DFT results

Ni7Al6Si2 (R-3m) by DFT (r2SCAN) -> calculated density 5.78 g/cm3, energy relative to competing phases 27 meV/atom, atomization energy per atom 4.83 eV atom⁻¹, electronic DOS g(E_F) 0.38 per eV per atom
niobium monosulfide (NbS) (I4_1md) by r2SCAN+rVV10 -> shear modulus μ 105 GPa, E-modulus 268 GPa
Ru3IrZnGa3 (R-3m) by DFT (r2SCAN) -> calculated density 11.82 g/cm3, energy relative to competing phases 49 meV/atom, atomization energy per atom 4.79 eV atom⁻¹, electronic DOS g(E_F) 0.59 per eV per atom
BeCo35O36 (Pm) by r2SCAN+U -> volume 11.8 Å³/atom